gurimite (barium orthovanadate)
functional: DFT-r2SCAN
electron effective mass: 2.63 m_e

rhombohedral PbHfO3 (lead hafnium oxide) in #161
functional: DFT-r2SCAN
electron effective mass: 0.39 m_e

tetragonal Cu2CaO2 in #141
functional: DFT-r2SCAN
electron effective mass: 0.28 m_e

orthorhombic PdAg2I4 in #64
functional: r2SCAN+rVV10
electron effective mass: 1.44 m_e

tetragonal In2CaTe4 in #121
functional: r2SCAN+rVV10
electron effective mass: 0.18 m_e

hexagonal TaCsS3 in #186
functional: DFT-r2SCAN
electron effective mass: 1.79 m_e

tetragonal Al2SrTe4 in #97, carriers: electrons
functional: HSE06 with spin-orbit coupling where it matters
electron effective mass: 0.29 m_e

rhombohedral PbGe3Te4 in #160
functional: DFT-r2SCAN
electron effective mass: 0.26 m_e

rhombohedral BiYAg2S4 in #166
functional: DFT-r2SCAN
electron effective mass: 0.23 m_e

triclinic NbS2Br2 in #2
functional: r2SCAN+D4
electron effective mass: 1.52 m_e

rhombohedral Mg2PI in #166
functional: DFT-r2SCAN
electron effective mass: 0.48 m_e

eskolaite (chromium sesquioxide)
functional: r2SCAN+U+rVV10
electron effective mass: 2.90 m_e